DFT results

Within PBEsol, GeO14Sc4Si3 (P1) is found to have a mean electron effective mass of 2.52 electron masses.
K2PbSeTe (P21/m) was studied in TASK (remark: doubtful), where its mean electron effective mass equals 0.51 electron masses.
AsGa6P5 (C2) was studied in r2SCAN (remark: doubtful), where its mean electron effective mass equals 0.41 electron masses.
Within r2SCAN+D3(BJ), Cl2N2S3 (P21) is found to have a mean electron effective mass of 1.27 electron masses.
Within r2SCAN+D3(BJ), a sheet of CuI (P-3m1) (2L) is found to have a mean electron effective mass of 0.33 electron masses.
Br3CdCl3RbSb (P1) was studied in rSCAN, where its mean electron effective mass equals 1.12 electron masses.
BrTeY (Pmmn) was studied in mBEEF, where its mean electron effective mass equals 1.44 electron masses.
CsRbAu2S4 (P4/m) was studied in PBEsol, where its mean electron effective mass equals 0.57 electron masses.
Within HSE06, a sheet of In2S3Si (P-1) (3L) (remark: doubtful: the k-points may have missed a band edge, or a crossing of bands) is found to have a mean electron effective mass of 0.71 electron masses.
Ge2O3 (R-3) was studied in rev-vdW-DF2, where its mean electron effective mass equals 1.36 electron masses.
ZrSn4S10 (C2/m) was studied in rev-vdW-DF2 (remark: doubtful), where its mean electron effective mass equals 1.33 electron masses.
Within TASK, Cd2HgTe6Zn3 (P31m) is found to have a mean electron effective mass of 0.13 electron masses.
Within PBEsol, alpha-PbO2-type SnO2 (Pbcn) is found to have a mean electron effective mass of 0.17 electron masses. Experimentally, SnO2 (P42/mnm) has an electron mass of 0.3 m_e (density-of-states).
BaNb2O8Zr (P-3m1) was studied in HLE16, where its mean electron effective mass equals 1.18 electron masses.
ordered Ga0.2Al0.8As (I-4m2) was studied in r2SCAN (remark: doubtful), where its mean electron effective mass equals 0.33 electron masses.
ordered ZrSe0.5S0.5 (Pc) was studied in mTASK (remark: doubtful: the gap is so narrow that the bands may be inverted), where its mean electron effective mass equals 0.52 electron masses.